[r²SCAN] Ba2Au3InGe4 (space group P-4m2, No. 115): states at the Fermi level = 0.33 per eV per atom
[r²SCAN] Sc2CrMn3 (space group P63/mmc, No. 194): states at the Fermi level = 0.92 per eV per atom
[r²SCAN] Ba2Zn2Al (space group C2/m, No. 12): states at the Fermi level = 0.82 per eV per atom
[r²SCAN] Ta3Sb2S6 (space group P63/mcm, No. 193): states at the Fermi level = 0.32 per eV per atom
[r²SCAN] ZrRhIn (space group P-62m, No. 189): states at the Fermi level = 0.69 per eV per atom
[r²SCAN] MgMn4S8 (space group F-43m, No. 216): states at the Fermi level = 0.31 per eV per atom
[r²SCAN] LaIrCuGa5 (space group Imm2): states at the Fermi level = 0.34 per eV per atom
[r²SCAN] ordered TiTa2.5Nb0.5 (space group I4/mmm, No. 139): states at the Fermi level = 1.35 per eV per atom
[r²SCAN] Sc2W3Si4 (space group P21/c): states at the Fermi level = 0.29 per eV per atom
[r2SCAN+rVV10] Y4Te7 (space group P-42m, No. 111): states at the Fermi level = 0.13 per eV per atom
[r²SCAN] La2CoGe (space group P21/m, No. 11): states at the Fermi level = 0.72 per eV per atom
[r²SCAN] La2AgIn3 (space group Pmm2): states at the Fermi level = 0.57 per eV per atom
[r²SCAN] BaLaIn (space group P4/nmm, No. 129): states at the Fermi level = 0.51 per eV per atom
[r2SCAN+rVV10] K4Ag3Cl10 (space group I4/mmm, No. 139): states at the Fermi level = 0.25 per eV per atom
[r²SCAN] NiZnGa (space group Pmmm, No. 47): states at the Fermi level = 0.36 per eV per atom
[r²SCAN] La2PtSn4 (space group Amm2, No. 38): states at the Fermi level = 0.39 per eV per atom
[r2SCAN+rVV10] Y2Sc3Sb2 (space group C2/m): states at the Fermi level = 0.58 per eV per atom
[r²SCAN] ordered LiMg0.5Hg1.5 (space group P4/mmm, No. 123): states at the Fermi level = 0.27 per eV per atom
[r²SCAN] YCu2Au4Al (space group R-3m, No. 166): states at the Fermi level = 0.36 per eV per atom
[r²SCAN] Cu6Zn5 (space group Immm, No. 71): states at the Fermi level = 0.24 per eV per atom
[r²SCAN] PdCu5Zn2 (space group Pbam): states at the Fermi level = 0.31 per eV per atom
[r²SCAN] Rh2GaAs (space group P21/c, No. 14): states at the Fermi level = 0.41 per eV per atom
[r²SCAN] CuGa12Al6 (space group R-3, No. 148): states at the Fermi level = 0.39 per eV per atom
[r²SCAN] Ca2C2I (space group P-1): states at the Fermi level = 0.24 per eV per atom